Computed values

compound  space group  case  theory  remark  result
Ag2ZrCl6  R-3  (10-11) surface, 10.9 Å film  r2SCAN meta-GGA  -  ionization potential 7.06 eV
Ca6Pd5Ag  Cmmm  (010) surface, 7.4 Å film  r2SCAN meta-GGA  -  workfunction 3.03 eV
ordered Sc₂Se₁.₅Te₀.₂₅S₁.₂₅  P2/m  -  vdW-DF-cx  -  calculated band gap 1.07 eV
CaMgF₄ (calcium magnesium fluoride)  C2/c  (1 1 0) facet, 9.6-Å-thick slab  MACE-MPA-0 (machine-learned potential)  -  specific surface energy 0.65 J/m²
Hf₂Ta₃ intermetallic  -  slab cut parallel to the (001) plane, roughly 9 Å in thickness, a {433} face of the cubic parent, outermost hafnium substituted with zirconium  GGA-PBEsol  -  electronic density of states near the Fermi level (within about 0.2 eV) 1.195 states/eV per atom
NiO₂ (nickel oxide)  -  chlorine at the oxygen position in a sheet, sublattice concentration 1/24  r2SCAN meta-GGA  doubtful  workfunction 7.06 eV
ordered Mg₀.₅Cd₀.₂₅Zn₀.₂₅Te  Cm  neutral magnesium-on-cadmium antisite, 32-atom cell, chemical potentials of the pure elements  LAK  doubtful: it includes the strain energy of another functional's geometry  defect formation energy -0.73 eV
Ti2Ni2GeSi  Pmc21  (010) surface, 7.0 Å film  HISS  -  calculated band gap 0.00 eV